DFT results

| crystal | space group | system | method | remark | E$_{a}$,eff for V_Re-mediated diffusion along [001] at 300 °C (formation + migration) [eV] |
|---|---|---|---|---|---|
| Re$_{2}$Al | I4/mmm, No. 139 | 0.2 at.% Re-rich | r²SCAN + dilute-defect thermodynamics | this method missed its lab check on diffusion in compounds; the path's top is no true saddle, so the barrier is a little low | 6.95 |